Simulation summary

Se substituting for As (site 3 of 7) in In6GaAs7 in Cm (1 in 21) was studied in MACE-MPA-0 (machine-learned potential), where its substitution energy equals -0.29 eV.
A neutral carbon vacancy in rhombohedral Ge7C in R3m, #160 (32-atom supercell at -1.6% equibiaxial strain parallel to (111), Ge-rich growth conditions) was studied in LDA (remark: doubtful: it includes the strain energy of another functional's geometry), where its ΔEf equals 2.26 eV.
Within mBEEF, the (010) facet of orthorhombic Nb5Cr in Cmmm, #65 (t_film = 6.7 Å) (remark: doubtful: it includes the strain energy of another functional's geometry) is found to have a γ_surf of 2.17 J/m².
Substitutional cobalt (site 1 of 3) in open-framework elemental silicon (Si24) (1-in-60 replacement) was studied in PBEsol (remark: doubtful: the moment doesn't fit the electron count, so bands are partly filled on this k-mesh), where its net spin magnetisation per cell equals 0.761 Bohr magnetons and its largest on-site spin moment equals 0.302 Bohr magnetons.
A sheet of In2Po5 in C2/m (2 layers) was studied in HSE06+D3, where its calculated electronic band gap equals 1.14 eV.
A (010) film of AgCo2NiF8 (about 10 Å thick (on the ordered crystal's own axes), with Cl for the outermost F) was studied in r2SCAN, where its electronic density of states near the Fermi level (within about 0.2 eV) equals 0.291 states/eV per atom, its spin polarization near EF equals -92.86 % and its largest on-site spin moment equals 2.926 Bohr magnetons.
The neutral hydrogen self-interstitial in tetragonal CsKPdH4 in I-4m2, #119 (56 atoms/cell) was studied in PBEsol0, where its calculated widest band gap in the vicinity of the Fermi level equals 2.508 eV, its calculated highest occupied to lowest unoccupied eigenvalue gap equals 2.508 eV, its net spin magnetisation per cell equals 1 Bohr magnetons and its largest on-site spin moment equals 0.342 Bohr magnetons.
A ruthenium dopant on a gallium site (site 1 of 2) in monoclinic ordered In0.375Ga0.25Al0.375P in Cm, #8 (1-in-4 replacement) was studied in r²SCAN+D3(BJ), where its calculated highest occupied to lowest unoccupied eigenvalue gap equals 0.000 eV.
The (010) facet of beta-UCdO4 (t_film = 3.5 Å) was studied in HSE06, where its γ_surf equals 0.39 J/m².
LaYSbBi in R3m was studied in r²SCAN+SOC, where its formation enthalpy equals -1.34 eV/atom.
Within HSE06, a neutral nitrogen vacancy (next to 2 Hf and 4 Zr) in triclinic Hf2Zr2N3 in P-1, #2 (relative to the pure elements, supercell of 28 atoms) (remark: doubtful: it includes the strain energy of another functional's geometry) is found to have a ΔEf of 3.61 eV.
An indium dopant on an aluminum site (11-fold site) in cubic Fe5Al8 in I-43m, #217 (1-in-16 replacement) was studied in r2SCAN, where its electronic density of states near the Fermi level (within about 0.4 eV) equals 0.377 states/eV per atom, its spin polarization near EF equals -36.85 %, its net spin magnetisation per cell equals 16.62 Bohr magnetons and its largest on-site spin moment equals 2.326 Bohr magnetons.
Within PBEsol, a zirconium dopant on a titanium site in orthorhombic AgMnTiS4 in Imma, #74 (1-in-4 replacement) is found to have a substitution energy of -0.52 eV.
monoclinic Cd2HgSeTe2 in Cm, #8 was studied in HSE06, where its calculated widest band gap in the vicinity of the Fermi level equals 0.837 eV and its calculated highest occupied to lowest unoccupied eigenvalue gap equals 0.837 eV.
A neutral germanium-on-gallium antisite defect in rhombohedral Mn4GaGe3 in R3, #146 (32 atoms/cell) was studied in r2SCAN, where its electronic density of states near the Fermi level (within about 0.4 eV) equals 0.424 states/eV per atom, its spin polarization near EF equals -38.77 %, its net spin magnetisation per cell equals 36.69 Bohr magnetons and its largest on-site spin moment equals 2.602 Bohr magnetons.
The neutral chromium self-interstitial in monoclinic Li2CrCl4 in C2/c, #15 (28 atoms/cell) was studied in TASK (remark: not the ground state), where its net spin magnetisation per cell equals 22 Bohr magnetons and its largest on-site spin moment equals 3.919 Bohr magnetons.